Simulation summary

ordered NbW0.75Mo0.25 (space group Pm, No. 6) by PET-MAD-S 1.6 (machine-learned potential) => ΔHf 0.0 eV per atom
ScGaP2 (space group P3m1) by PW91 => ΔHf -0.7 eV per atom
mercurous fluoride (HgF) (space group I4/mmm, No. 139) by LDA => ΔHf -1.3 eV per atom [observed: formation enthalpy = -485 kJ/mol for Hg2F2 (298 K)]
2H-BaMnO3 (space group P63/mmc), spins ferromagnetic by WC (remark: doubtful: it includes the strain energy of another functional's geometry) => ΔHf -2.5 eV per atom
CdSnO2 (space group P4mm, No. 99) by LDA => ΔHf -1.2 eV per atom
PbCuOS (space group Pmmm) by PBE => ΔHf -0.3 eV per atom
BaSrAsCl (space group P4/mmm, No. 123) by PBEsol => ΔHf -1.7 eV per atom
Fe5Au4Ag (space group Imma, No. 74) by PBE => ΔHf 0.2 eV per atom
LAO (LaAlO3) (space group Imma, No. 74) by PBEsol+D3 (remark: doubtful: it includes the strain energy of another functional's geometry) => ΔHf -3.7 eV per atom [observed: LaAlO3 (perovskite, R-3c): formation enthalpy = -1801.6 kJ/mol (298 K)]
Zr3C2N (space group P-31m, No. 162) by r2SCAN+D3(BJ)-ATM (remark: doubtful: it includes the strain energy of another functional's geometry) => ΔHf -1.2 eV per atom
ordered Sn0.5Si0.5O2 (space group I-4, No. 82) by MACE-MPA-0+D3(BJ) (machine-learned potential) => ΔHf -2.2 eV per atom
Ba3HfNb2O9 (space group P4/mmm, No. 123) by SCAN (remark: doubtful: it includes the strain energy of another functional's geometry) => ΔHf -3.3 eV per atom
TaW3 (space group Cmmm, No. 65) by PBE (remark: doubtful: it includes the strain energy of another functional's geometry) => ΔHf 0.0 eV per atom
rock salt lanthanum monosulfide by WC => ΔHf -2.2 eV per atom [observed: formation enthalpy = -456 kJ/mol (298 K)]
YAlO3 (space group R-3c) by r2SCAN (remark: doubtful: it includes the strain energy of another functional's geometry) => ΔHf -3.6 eV per atom [observed: YAlO3 (perovskite, Pnma): formation enthalpy = -1813.4 kJ/mol, or -3.7589 eV/atom (298 K)]
VNbO4 (space group I-4m2), spins ferromagnetic by PBE (remark: doubtful: it includes the strain energy of another functional's geometry) => ΔHf -2.5 eV per atom